DFT results

gas-phase reaction SiCl3(CH2CH2CH3) + SiH3OH → SiCl2(OSiH3)(CH2CH2CH3) + HCl, second reactant: a molecular model of a lone silanol, in its smallest model; surface modeled: silica by ωB97X-D3(BJ) => Si-O bond length in the first product (bond formed by the reaction) 1.62 angstrom, Si–O Mayer bond order in the first product (new bond) 1.22, partial charge on the reaction-site silicon of the first product (Hirshfeld) 0.43 e, r(H–Cl) for the bond formed in the second product 1.28 angstrom, Mayer bond order (MBO) of the newly formed H–Cl bond in the second product 0.99
second intermediate state on the reaction path for Si–O bond rupture by NH<sub>3</sub> in water-solvated Si(OH)<sub>2</sub>F-OSiH<sub>3</sub> (cluster model for SiO<sub>2</sub>), 3 further explicit waters, etchant at 1 mol/L, associative path; at this point: adduct by B3LYP-D4/C-PCM => length of the Si–O bond to the leaving group 1.717 angstrom, new-bond length d(Si–N) 1.940 angstrom, angle subtended at the central atom by the added group and the leaving group 89 °
second transition state in the aqueous cleavage of the Si-O bond of SiH3-OSiH3 (a cluster model of hydrogen silsesquioxane) by acid hydrolysis with H3O⁺, 3 further explicit waters, etchant at 1 mol/L, associative path; at this point: H transfer by B3LYP-D4/C-PCM => length of the Si–O bond to the leaving group 1.848 angstrom, absolute value of the imaginary frequency 494 cm^-1
third intermediate in the aqueous cleavage of the Si-O bond of Si(OSiH3)2F-OSiH3 (a cluster model of SiO2) by water, 3 further explicit waters, in pure water, associative path; at this point: adduct by B3LYP-D4/C-PCM => length of the Si–O bond to the leaving group 1.941 angstrom